| compound | space group | system | theory | remark | result | expt. |
|---|---|---|---|---|---|---|
| CoPbS<sub>2</sub> | P4/nmm | ferromagnetic configuration | r2SCAN | doubtful | net spin moment 0.39 μB per atom | - |
| Ga<sub>2</sub>AgMgBa | F222 | - | PET-OMat-S (machine-learned potential) | - | G<sub>Hill</sub> 16.86 GPa; VRH Young's modulus 44.39 GPa; isotropic Poisson ratio (VRH) 0.317; longitudinal sound velocity v<sub>l</sub> (polycrystalline) 3.407 km/s; polycrystalline shear wave velocity 1.765 km/s; elastic-constant Debye temperature T<sub>D</sub> 200.9 K | - |
| Mn<sub>2</sub>Ge | P6<sub>3</sub>/mmc | +0.75% biaxial strain parallel to (0001) | PBEsol | - | atomic volume 12.3 A^3/atom | - |
| BaCaSn2O6 | P4/mmm | - | v2-sregTM | doubtful | hole effective mass (harmonic mean over directions) 1.030 m_e | - |
| Ba<sub>2</sub>Ca<sub>2</sub>Zn<sub>2</sub>AsPBi<sub>2</sub> | Cm | at a pressure of 1.5 GPa | PET-OMat-S+D3(BJ) (machine-learned potential) | - | atomic volume 27.8 A^3/atom | - |
| Cu<sub>5</sub>Pd | P-62m | - | WC | doubtful: it includes the strain energy of another functional's geometry | ΔE<sub>f</sub> -0.04 eV/atom | - |
| AgPbSeF | P4/nmm | -2% biaxial strain in the (001) plane | HSE06 | - | ε<sub>⊥</sub> (normal to the (001) plane) 2.532 % | - |
| Mo<sub>3</sub>TiSe<sub>6</sub>Te<sub>2</sub> | Cm | - | vdW-DF-C09 | - | density of states within about 0.4 eV of the Fermi energy 0.327 states/eV per atom | - |
| InFe<sub>2</sub>Hf | P4/mmm | keeping the TiFe<sub>2</sub>In lattice | PBEsol | - | net spin moment 0.23 μB per atom | - |
| Zn<sub>5</sub>Hg<sub>3</sub>S<sub>5</sub>Se<sub>3</sub> | P3m1 | -0.5% biaxial strain parallel to (0001) | r2SCAN | - | energy relative to the unstrained structure 0.414 meV per atom; mean in-plane normal stress in the tension-positive convention -0.532 GPa | - |
| AgGaSO | Pc | P1 order with 50% unlike pairs | r2SCAN | doubtful | Im(ñ) at 589 nm 0.176 | - |
| WVB<sub>4</sub> | Pmmm | under uniaxial strain of -1% in the [100] direction | r2SCAN | - | density of states within about 0.2 eV of the Fermi energy 0.423 states/eV per atom; energy relative to the unstrained structure 1.558 meV per atom; uniaxial normal stress (compression negative) -5.839 GPa | - |
| Hg<sub>2</sub>Ge<sub>2</sub>PAs<sub>3</sub> | C2 | -1% biaxial strain parallel to (001) | r2SCAN | - | maximum distance from As to its first-shell neighbors 2.659 Å; ε<sub>⊥</sub> (normal to the (001) plane) 0.733 % | - |
| SnMnAgTlBr<sub>6</sub> | R3 | - | PBEsol | - | ΔE<sub>f</sub> -0.75 eV/atom | - |
| Li<sub>3</sub>Ag<sub>5</sub> | P4/mmm | -0.5% biaxial strain parallel to (110) | optB88-vdW | - | atomic volume 17.5 A^3/atom | - |
| InBiCa<sub>2</sub>S<sub>5</sub> | Cmc2<sub>1</sub> | at a pressure of 4 GPa | N12 | - | hole effective mass (harmonic mean over directions) 0.660 m_e | - |
| Rb2LiMnH6 | P-3m1 | - | PET-OMat-S (machine-learned potential) | without LO-TO splitting | maximum zone-center phonon frequency (no LO-TO splitting) 1544 cm⁻¹ | - |
| C<sub>6</sub>Cl<sub>2</sub>N<sub>4</sub>S<sub>2</sub> | P2<sub>1</sub>/c | at a pressure of 4 GPa | r²SCAN+D3(BJ)-ATM | - | computed band gap 0.78 eV | - |
| TaMo2W3Al2 | C2 | - | r²SCAN+rVV10 | doubtful: it includes the strain energy of another functional's geometry | ΔE<sub>f</sub> -0.17 eV/atom | - |
| trizinc diantimonide (Zn<sub>3</sub>Sb<sub>2</sub>) | C2/m | - | PET-OMAD-S (machine-learned potential) | - | ΔE<sub>f</sub> 0.03 eV/atom | Zn3Sb2 (phase not stated): formation enthalpy = -30.5 kJ/mol, or -0.0632 eV/atom (298 K) |
| Cd2Sn2AsSb3 | C2 | -0.75% biaxial strain in the (100) plane | PET-MAD-S 1.6 (machine-learned potential) | - | atomic volume 32.9 A^3/atom | - |
| C8H8O2Te2 | P-1 | - | TM | doubtful: it includes the strain energy of another functional's geometry | ΔE<sub>f</sub> -0.10 eV/atom | - |
| Pd2AgCu2In | P-6m2 | - | r2SCAN | - | mass density 10.23 g/cc; mean nearest-neighbour distance 2.601 Å; a-axis lattice constant 4.374 Å; lattice constant c 5.510 Å; average nearest-neighbor distance at the 14-coordinate Pd site 2.859 Å | - |
| Y2PdPtGa4Al8 | I4/mmm | - | mBEEF | - | density of states within about 0.4 eV of the Fermi energy 0.223 states/eV per atom | - |
| Mo<sub>3</sub>Ti<sub>4</sub> | Cm | (010)-plane biaxial strain: +2%, cell clamped out of plane | r2SCAN | - | mean nearest-neighbour distance 2.675 Å; shortest bond length from Mo to its first coordination sphere 2.598 Å; maximum distance from Mo to its first-shell neighbors 3.444 Å | - |
| ordered SnS<sub>1.5</sub>Se<sub>0.5</sub> | P1 | - | rev-vdW-DF2 | - | E − E(P-1 ordering) 1.958 meV per atom | - |
| YReNi4 | F-43m | - | BEEF-vdW | - | ΔE<sub>f</sub> -0.01 eV/atom | - |
| CoAlCl6 | C2/c | - | SevenNet-l3i5 (machine-learned potential) | doubtful: it includes the strain energy of another functional's geometry | ΔE<sub>f</sub> -1.00 eV/atom | - |
| Sn<sub>2</sub>Ag<sub>5</sub> | P4/mmm | - | MACE-MPA-0 (machine-learned potential) | - | elastic stiffness coefficient c<sub>44</sub> 26.63 GPa; isotropic Poisson ratio (VRH) 0.431; longitudinal sound velocity v<sub>l</sub> (polycrystalline) 2.826 km/s; polycrystalline shear wave velocity 0.986 km/s; elastic-constant Debye temperature T<sub>D</sub> 120.5 K | - |
| Ca4Ti3O10 | I4/mmm | at 5 GPa | PBEsol | - | atomic volume 11.4 A^3/atom | - |
| Al<sub>2</sub>Y<sub>2</sub>Sc<sub>3</sub>N<sub>7</sub> | R3m | - | vdW-DF2 | - | computed band gap 0.36 eV | - |
| B<sub>2</sub>PAs | I-42d | - | r²SCAN+rVV10 | - | computed lowest direct bandgap 1.546 eV | - |